Relaxed structures from a DFT study of Ta(NH2)(HI)I4 adsorbed on N-terminated ε-TaN(10-11)

They can include metastable forms and reference structures, such as a clean host or a free molecule. Learned potentials proposed many of the starting structures, and made any amorphous part.

A slab (H3I5N49Ta49, net moment 1.3 μB), relaxed in rev-vdW-DF2 with the first 56 atoms held:
106
Lattice="10.7408 0 0 0 10.4199 0 0 0 27.5" pbc="T T F"
N 3.712 1.023 6
N 9.083 3.628 6
N 3.712 6.233 6
N 9.083 8.838 6
Ta 5.541 0 6.553
Ta 0.17 2.605 6.553
Ta 5.541 5.21 6.553
Ta 0.17 7.815 6.553
Ta 2.224 0 6.961
N 7.594 0.559 6.961
Ta 7.594 2.605 6.961
N 2.224 3.164 6.961
Ta 2.224 5.21 6.961
N 7.594 5.769 6.961
Ta 7.594 7.815 6.961
N 2.224 8.374 6.961
Ta 9.648 0 7.369
Ta 4.277 2.605 7.369
Ta 9.648 5.21 7.369
Ta 4.277 7.815 7.369
N 0.735 1.023 7.922
N 6.106 3.628 7.922
N 0.735 6.233 7.922
N 6.106 8.838 7.922
N 5.292 1.023 8.447
N 10.662 3.628 8.447
N 5.292 6.233 8.447
N 10.662 8.838 8.447
Ta 7.12 0 9
Ta 1.75 2.605 9
Ta 7.12 5.21 9
Ta 1.75 7.815 9
Ta 3.803 0 9.408
N 9.174 0.559 9.408
Ta 9.174 2.605 9.408
N 3.803 3.164 9.408
Ta 3.803 5.21 9.408
N 9.174 5.769 9.408
Ta 9.174 7.815 9.408
N 3.803 8.374 9.408
Ta 0.486 0 9.816
Ta 5.857 2.605 9.816
Ta 0.486 5.21 9.816
Ta 5.857 7.815 9.816
N 2.315 1.023 10.369
N 7.685 3.628 10.369
N 2.315 6.233 10.369
N 7.685 8.838 10.369
N 6.872 1.023 10.894
N 1.501 3.628 10.894
N 6.872 6.233 10.894
N 1.501 8.838 10.894
Ta 8.7 0 11.447
Ta 3.33 2.605 11.447
Ta 8.7 5.21 11.447
Ta 3.33 7.815 11.447
N 0.012 5.759 11.85
Ta 5.391 10.406 11.843
N 0.006 0.55 11.854
Ta 0.015 2.592 11.855
N 5.378 3.159 11.861
Ta 5.391 5.201 11.854
Ta 0.015 7.803 11.851
N 5.389 8.364 11.853
Ta 7.434 2.607 12.277
Ta 2.065 5.207 12.272
Ta 7.441 7.814 12.266
Ta 2.062 10.415 12.259
N 3.906 1.015 12.795
N 9.265 3.628 12.797
N 3.897 6.237 12.782
N 9.27 8.846 12.785
N 3.043 8.817 13.308
N 8.418 0.999 13.355
N 3.052 3.591 13.411
N 8.424 6.195 13.364
Ta 4.984 2.567 13.927
Ta 10.354 5.19 13.898
Ta 4.967 7.813 13.923
Ta 10.345 10.416 13.93
Ta 1.466 2.571 14.249
N 1.629 0.568 14.317
N 6.972 3.203 14.284
Ta 6.862 5.208 14.289
N 1.612 5.808 14.319
Ta 1.511 7.82 14.265
N 6.986 8.399 14.287
Ta 6.873 10.386 14.26
Ta 3.671 5.303 14.627
Ta 9.087 7.837 14.62
Ta 3.723 10.397 14.584
Ta 9.085 2.599 14.668
N 5.369 0.905 15.137
N 0.002 3.579 15.146
N 5.364 6.21 15.154
N 0.013 8.778 15.154
I 4.17 3.485 16.776
I 8.563 6.203 16.898
I 8.109 1.995 17.306
Ta 6.899 4.353 18.372
I 5.284 6.662 18.752
H 9.166 5.219 19.593
N 8.277 4.724 19.704
H 4.242 6.165 19.966
I 5.494 2.993 20.292
H 8.185 4.376 20.662
